Simulation summary

Formula; Space group; Method; Remark; Magnetic moment per atom [μ_B/atom]
rhombohedral Gd3Pt4; R-3; r2SCAN meta-GGA; the magnetic order is undecided; 3.06
TlI2; P-3m1; r²SCAN+rVV10; -; 0.00
rhombohedral Zr2TlN; R-3m; r2SCAN meta-GGA; -; 0.00
orthorhombic Ba2ScO2(BO3); Ima2; r2SCAN meta-GGA; -; 0.00
tetragonal HoPt2Si2; P4/nmm; r2SCAN meta-GGA; 4f moments left out; 0.00
monoclinic Sr2BiCuO6; C2/m; r2SCAN meta-GGA; -; 0.00
cubic PtZn; Pm-3m; DFT (PBE); -; 0.00
orthorhombic RbCu2Br3; Cmcm; r²SCAN+rVV10; -; 0.00
D022-TiGa3; I4/mmm; r2SCAN meta-GGA; -; 0.00
tetragonal Sr2HfCo4Si4; I4/mmm; r2SCAN meta-GGA; -; 0.00
palmierite-type Sr3(PO4)2; -; r2SCAN meta-GGA; -; 0.00
CoRuP; Pnma; DFT (PBEsol); -; 0.00
DyTi2Ga4; I4/mmm; r2SCAN meta-GGA; 4f moments left out; 0.00
tetragonal Na2LiBaH5; I4/mcm; r2SCAN meta-GGA; -; 0.00
tetragonal ThSiTe; P4/nmm; r2SCAN meta-GGA; -; 0.00
triclinic Tl2Sn3O7; P-1; r2SCAN meta-GGA; -; 0.00
Hg5In2Te8; P-4m2; DFT (PBE); -; 0.00
trigonal Ca3N2; P-3m1; r2SCAN meta-GGA; -; 0.00
Rh7Ga8; R-3m; r2SCAN meta-GGA; -; 0.00
orthorhombic Li2PdCl6; Fddd; r²SCAN+rVV10; -; 0.00
rhombohedral LiCuCl2; R-3m; r2SCAN meta-GGA; -; 0.00
La3SbSe3; Cc; r²SCAN+rVV10; -; 0.00
orthorhombic Zn2GeO4; Imma; r2SCAN meta-GGA; -; 0.00
orthorhombic TlGaF4; Cmcm; r²SCAN+rVV10; -; 0.00
tetragonal AgZn2GaS4; I-4; r²SCAN+rVV10; -; 0.00
monoclinic ordered GaAlSe0.5S2.5; P2/m; optB86b-vdW; -; 0.00
sulvanite-type Cu3VSe4; -; r2SCAN meta-GGA; -; 0.00
tetragonal LiCuSe; P4/nmm; r2SCAN meta-GGA; -; 0.00
tetragonal CaRu2Si2; I4/mmm; r2SCAN meta-GGA; -; 0.00
tetragonal SrAlBS4; P4/nbm; DFT (PBE); -; 0.00
Ta2Pt3Se8; Pbam; r2SCAN meta-GGA; -; 0.00
tetragonal LuAcPt; I4/mmm; r2SCAN meta-GGA; -; 0.00